According to r2SCAN, the (111) surface of TaMo2Be2 [P4/mbm] has a surface energy per unit area of 3.46 J/m². At the r2SCAN+rVV10 level, Ba2Al2Br [#194] shows a cell volume per atom of 33.9 A^3/atom. According to r2SCAN, U2RuC2 [I4/mmm] has a ΔEf of -0.33 eV atom⁻¹. At the r2SCAN+U level, CaAu2O4 [#88] shows a ΔEf of -1.32 eV atom⁻¹. At the r2SCAN level, Ca5GeSi2 [#140] shows a magnetic moment per atom of 0.00 Bohr magnetons per atom. At the r2SCAN level, the (10-10) surface plane of MnRu3 [#194] shows a work function Φ of 4.61 eV. At the r2SCAN+U level, Mg8Mn3O11 [#166] shows a magnetic moment per atom of 0.00 Bohr magnetons per atom. At the r2SCAN level, LiZn2AlSe4 [I-42m] shows a maximum directional lattice thermal conductivity at room temperature from the Boltzmann transport equation with r2SCAN of 11.46 W/m·K and a lattice thermal conductivity enhancement on isotopic purification at room temperature (r2SCAN) of 5.31 %. According to Boltzmann equation in r2SCAN, CuBS2 [I-42d] has a relative coherence contribution to the lattice thermal conductivity at room temperature (BTE, r2SCAN) of 1.93 %, a lattice thermal conductivity anisotropy ratio κ_max/κ_min at room temperature (BTE, r2SCAN) of 1.16, a lowest principal lattice thermal conductivity at room temperature from the phonon Boltzmann equation with r2SCAN force constants of 10.99 W/m·K, an average phonon broadening relative to mode frequency at room temperature from the BTE with the r2SCAN functional of 1.60 % and an isotropic average of the lattice thermal conductivity at room temperature at the r2SCAN level of 11.6 W/m·K. At the HSE06+D3 level, CuZn2GaTe4 [#121] shows a ΔEf of -0.43 eV atom⁻¹. According to r2SCAN, Hf2Cr2C3 [#12] has a theoretical density of 10.00 g/cc, a decomposition energy ΔEd (compound minus competing phases) of 55 meV/atom, an atomisation energy per atom of 6.67 eV atom⁻¹ and a N(EF) of 0.35 per eV per atom. According to r2SCAN, Zr6Cu16Al7 [#225] has a modulus of rigidity of 85 GPa and a Young modulus of 213 GPa. At the HSE06 level, LaCrOTe2 [#62] shows a calculated band gap of 0.68 eV. At the HSE06 level, BaCe(PO4)2 (barium cerium(IV) phosphate) [#12] shows a calculated band gap of 3.32 eV. According to r2SCAN+rVV10, Sc4Co7Ge6 [#229] has a largest site-resolved magnetic moment of 0.86 μ_B, a Js of 0.00 T and an abs((N_↑ − N_↓)/(N_↑ + N_↓)) at EF of 0.00 %. At the Boltzmann equation in r2SCAN level, CdZn4Se4S [#44] shows a relative coherence contribution to the lattice thermal conductivity at room temperature (BTE, r2SCAN) of 1.91 %, a r2SCAN anisotropy ratio (max/min) of the lattice thermal conductivity κL at room temperature of 1.35, a r2SCAN phonon thermal conductivity κph in the direction of poorest heat conduction at room temperature of 8.19 W/m·K, a mean relative phonon linewidth at room temperature (r2SCAN) of 1.2 % and an isotropic average of the lattice thermal conductivity tensor at room temperature (Boltzmann transport, r2SCAN meta-GGA) of 9.53 W/m·K.